DFT results

Within r²SCAN+rVV10, a neutral B atom on Al's site in AlN(0001):H (H on 3 of every 4 surface atoms, 1.00 nm² slab cell) is found to have a mean length of the B atom's bonds to the host (in the top atomic layer (a covered site)) of 1.68 Å, a mean length of the B atom's bonds to the host (in the top atomic layer (a threefold site)) of 1.53 Å, a mean length of the B atom's bonds to the host (in the third atomic layer) of 1.67 Å and a mean length of the B atom's bonds to the host (in the fifth atomic layer) of 1.68 Å.

An O atom (of a hydroxyl; neighbours Zn at 1.92 Å (which has 4 O), In at 2.46 Å (4 O), In at 2.59 Å (6 O); H at 0.992 Å; 0.99 Å from the defect) at interstitial H (charge -1; as a hydroxyl; nearest metals Zn at 2.5 Å, In at 2.8 Å, In at 3.0 Å, In at 3.1 Å and Zn at 3.2 Å) in a-In–Ga–Zn–O with cation ratio In:Ga:Zn = 2:1:2 was studied in HSE06 on r²SCAN geometries (remark: such values missed their lab check; a learned potential made the glass; metals trap two of the electrons, and in HSE06 such forms are almost never as stable as charge +1), where its quadrupole coupling C_Q of ¹⁷O equals -4.53 MHz and its field-gradient asymmetry η equals 0.83.

Within PBEsol on HSE06 geometries, the complex formed by a titanium atom occupying a magnesium lattice site and a magnesium-site vacancy in B1 magnesium oxide (charge -1, spin 1/2, about Cs symmetry, nucleus: O with 1 Ti at 1.95 Å and 4 Mg at 2.01 to 2.15 Å, 1.95 Å from the atom with the most spin) is found to have an isotropic ¹⁷O hyperfine coupling a of 3.01 MHz, an axial ¹⁷O hyperfine coupling b (A∥ = a + 2b) of -0.99 MHz, a quadrupole coupling eQVzz/h of ¹⁷O of 1.30 MHz and a net spin on the atom (in its Voronoi cell) of -0.001 electrons.

Within PBEsol ΔSCF on r²SCAN+rVV10 geometries, a surface Si atom (bonded to 4 Si; 1.9 Å below the adsorbate-free surface's top heavy atom; one of 2 alike) beside reacted InMe3 (split into CH3In (on Si) and 2 × CH3 (on Si)) on bare Si(111) reconstructed 2×2 with adatoms and rest atoms (adsorbed at an areal density of 0.65/nm²) (remark: its lab check passed, but had no case like this; the real surface's full reconstruction is left out; other products may be lower) is found to have a core-level Si 2p3/2 binding energy (from the vacuum level of the adsorbate-free surface, calibrated to one measured line) of 104.03 eV and a core-level Si 2p3/2 binding-energy shift (relative to the substrate's own line) of -0.19 eV.

The reaction Cu* + 2 Cl* + PEt3(g) → Cu vacancy + CuCl2(PEt3)(g) at a top Cu atom (originally bonded to 4 Cl) on CuCl2 (001) (surface area of 1.67 nm² per cell) was studied in RPBE//r²SCAN+rVV10 (remark: not checked against measurements; a lower magnetic state may exist; its electronic state is in doubt), where its overall reaction energy per atom removed equals -0.16 eV.

An O atom (bonded to 1 N at 1.31 Å and 2 In at 2.26 to 2.34 Å; bonded to the added N; 1.7 Å into the amorphous In2O3 from the interface) at an O vacancy with 2 N in place of 2 O beside it (charge +5; spin moment 1 μB; 0.7 Å into the amorphous In2O3 from the interface) in a stack of amorphous HfO2 on amorphous In2O3 was studied in PBEsol ΔSCF on HSE06 geometries (remark: atoms' shifts narrowly missed their lab check; one small model of the interface; includes a wider rearrangement of the stack; an unsure alignment; atoms move off their sites; the defect has rebonded away from its first site), where its initial-state part of the O 1s shift (relative to the same atom without the defect) equals 1.35 eV and its final-state (screening) part of the O 1s shift (relative to the same atom without the defect) equals 0.46 eV.

Within transition-state theory on r²SCAN+rVV10, the reaction O-SiH(NMe2)(OH)* + H2O → O-SiH(OH)2* + HNMe2 (co-reactant's ligand exchange; following O-H* + SiH(NMe2)3 → O-SiH(NMe2)2* + HNMe2 and then O-SiH(NMe2)2* + H2O → O-SiH(NMe2)(OH)* + HNMe2; the grafted Si is bonded to one O of the surface) on OH-terminated α-cristobalite SiO2(101) with 4.9 OH nm⁻² as single silanols (in-plane supercell area of 1.63 nm²) (remark: this method missed its lab check on barriers; a higher saddle may lie on the way; the products lie above the transition state) is found to have a log10 of the rate constant of crossing the barrier in s⁻¹ (from the adsorbed state, 400 °C) of 6.0.

Within r²SCAN+rVV10//rev-vdW-DF2, N2H4(ad) → NH2NH(ad) + H(ad) on Cp/Ir(211) (Cp precoverage 1.6 × 10¹⁴ cm⁻²) (in-plane cell area 1.82 nm²) (remark: the same calculation in rev-vdW-DF2 missed its lab check on clean surfaces' barriers; the clean surface's cell may differ in width) is found to have an energy of the transition state less that on the clean surface, both relative to the gas of 0.41 eV.

Within rev-vdW-DF2, a substitutional H impurity at a lattice site 2.3 Å beneath the (111) surface of Pd (H against the vacancy wall, formation of the vacancy counted) is found to have a height of H above the clean surface's top atoms of -0.83 Å, a displacement of H from the lattice site of 1.43 Å, a distance from H to the nearest Pd of 1.78 Å, a Bader charge of H of 0.00 e and a largest displacement of a host atom of 0.07 Å.

Within rev-vdW-DF2, the reaction AlH(CH3)2Cl* + Cu* → AlH(CH3)Cl* + Cu(CH3)* on Al/Cu-terminated θ-CuAl2(101) (remark: this method puts whole depositions too far uphill; a bond is so stretched that an adsorbate may be little more than its pieces) is found to have a reaction energy (each species adsorbed separately) of 0.20 eV.

An O atom (in C9H21O3Ti; bonded to C and Ti; one of 2 alike) of reacted Ti(OiPr)4 (split into C9H21O3Ti (on Mo and O) and C3H7O (on Mo)) on Mo(110)-(2×1) with 0.5 ML of O in threefold hollow sites (adsorbed at an areal density of 0.55/nm²) was studied in PBEsol ΔSCF on r²SCAN+rVV10 geometries (remark: its lab check passed, but had no case like this; other products may be lower), where its core-level O 1s binding energy (from the Fermi level, calibrated to one measured line) equals 531.03 eV.

Within LAK on r²SCAN geometries, an O atom (of a hydroxyl; neighbours Ga at 2.00 Å (which has 5 O), In at 2.19 Å (5 O), In at 2.40 Å (6 O); H at 0.986 Å; 0.99 Å from the defect) at interstitial H (charge +1; as a hydroxyl; nearest metals Ga at 2.5 Å, In at 2.6 Å, Ga at 2.6 Å, In at 2.7 Å and In at 2.9 Å) in amorphous In-Ga mixed oxide with a molar In-to-Ga ratio of 1:2 (remark: such values missed their lab check; a learned potential made the glass) is found to have a quadrupole coupling C_Q of ¹⁷O of -4.85 MHz and a field-gradient asymmetry η of 0.78.